DFT results

| Compound | Theory | Remark | Ti-Cl distance in the transition state (breaking bond) [Å] | Magnitude of the transition state's imaginary frequency (rigid slab) [cm-1] | Net Bader charge on the adsorbate in the transition state [e] | Zero-point correction to the forward barrier [eV] |
|---|---|---|---|---|---|---|
| splitting of Ti(HCl)(NH2)Cl* into Ti(NH2)Cl* + HCl* on the mixed nitrogen/titanium-terminated TiN(100) surface | rev-vdW-DF2 | freeing the products takes more than this barrier; a reactant or product has no intact minimum; further bonds break past the saddle | 3.39 | 29 | -0.10 | 0.00 |